Compound, Symmetry, System, Theory, Result
cubic Rh-Cu compound RhCu7, Fm-3m, "neutral copper-on-rhodium antisite, supercell size: 32 atoms", DFT-r2SCAN, N(E) within ~0.4 eV of EF 0.373 states/eV per atom
1T-VS2, P-3m1, -, r2SCAN-L, N(E) within ~0.4 eV of EF 0.603 states/eV per atom; spin polarization around the Fermi energy 51.33 %; max. atomic spin moment ms 1.001 μ_B
cubic Y-Pd-Ga compound Y4PdGa12, Im-3m, "neutral yttrium vacancy, supercell size: 34 atoms", r2SCAN+D3(BJ)-ATM, N(E) within ~0.4 eV of EF 0.310 states/eV per atom
tetragonal ZrTa2N (zirconium tantalum nitride), P4/nmm, -, r2SCAN+D3(BJ)-ATM, N(E) within ~0.4 eV of EF 0.595 states/eV per atom